According to LAK on r2SCAN geometries, a Ga atom (bonded to 5 O; 3.11 Å from the defect) at an O vacancy (charge +2; the missing O was bonded to 3 In and 1 Zn; nearest metals In at 2.2 Å, In at 2.3 Å, In at 2.6 Å, Zn at 2.7 Å and Ga at 3.1 Å) in a-InGaZnO<sub>4</sub> (cooling rate 3 K/ps) (remark: such values missed their lab check; a learned potential made the glass) has a ⁷¹Ga quadrupolar coupling constant C_Q of 20.3 MHz.